{"formula": "K5Te", "sg": "#59", "xc": "r2SCAN", "V/N [Å³/atom]": 61.6}